Simulation summary

When the reaction Ir(SiH3)(CO)(g) → Ir(SiH3)(g) + CO(g) is calculated with ωB97M-V//ωB97X-D3(BJ) (remark: not checked against measurements; unsure, as CCSD(T) disagrees; includes a large, rough spin-orbit shift), the dissociation energy at 0 K is 2.16 eV.

When an F atom (in HF, which has no bond to the surface; bonded to H; donating an H bond to O) of reacted ClF3 (split into Cl (on Ti), 2 × F (on Ti) and HF (with H from the slab, with no bond to the surface)) on O/TiN(111) (1 ML in bulk-continuation N sites, 1/3 of the O present as OH) (surface coverage 1.08 nm⁻²) is calculated with PBEsol ΔSCF on r2SCAN+rVV10 geometries (remark: not checked against measurements; an idealized termination; other products may be lower), the F 1s CLS w.r.t. site-averaged Cl-bound F in ClF3(g) (adsorbate-free surface WF added) is -4.19 eV.

When one boron atom captured by a single vacancy in rhodium (Fm-3m, #225) (vacancies in thermal equilibrium, B2H6 and H2 partial pressures of 1 bar each, neglecting compound formation) is calculated with r2SCAN+rVV10 on rescaled r2SCAN geometries (remark: not checked against measurements; beyond the dilute limit, so only a formal value), the base-10 logarithm of the solid solubility of boron at 400 °C in atoms per matrix atom is -0.9 and the base-10 logarithm of the solid solubility of boron at 800 °C in atoms per matrix atom is 1.9.

When the dissociation of an isolated AsFCl2 molecule into AsFCl and Cl⁻ upon capture of a free electron is calculated with CCSD(T)//ωB97X-D3(BJ) (remark: not checked against measurements), the thermodynamic energy threshold E_thr at 0 K is -0.23 eV.

When Te on As's site in zinc-blende AlAs (F-43m) (with the pure elements as reservoirs) is calculated with rev-vdW-DF2 with HSE06 band edges (remark: not checked against measurements), the ΔHf (EF = E_VBM + Eg/2) is 0.52 eV and the favoured charge state with the Fermi energy at the middle of the band gap is 1 e.

When the 18-cation-layer unsupported (110) slab of anatase TiO2 (space group I41/amd) (bare surfaces) is calculated with r2SCAN+rVV10 (remark: not checked against measurements; the k-mesh can miss a band edge), the EA (bulk band edge, mean of both faces) is 4.77 eV.

We ran HSE06 on r2SCAN+rVV10 geometries on rocksalt AlN co-doped with 4.17% Hf on the cation sublattice and 4.17% C on the anion sublattice (unstressed, disorder represented by a single Al46Hf2C2N46 quasirandom cell) (remark: this method missed its lab check) and found that its calculated energy gap (counting any defect levels) is 4.33 eV.

When TS1 (Ga(OH)2(H2O)-PH2 + HF, Ga–P cleavage, GaP cluster model, aq.) (1 further explicit water, etchant at 1 mol/L, a path on which the metal first binds the new group; at this point: Ga-F forms and 2 H transfers) is calculated with B3LYP-D4/C-PCM, the Ga–P(leaving group) distance is 2.338 Å, the imaginary frequency (absolute value) is 221 cm⁻¹, the bond-forming Ga–F distance is 2.298 Å and the entering group–reaction centre–leaving group angle is 89 deg.